Q: What does MACE-MPA-0 (machine-learned potential) give for the (100) surface of BaAl4 (space group I4/mmm) (6.8 Å film)?
A: The surface energy σ is 0.73 J m⁻².

Task: estimate the DFT (PBE) result for the (100) surface plane of B$_{2}$Mo$_{3}$ (space group P4/mbm) (6.0 Å film).
Answer: surface energy σ 3.08 J m⁻²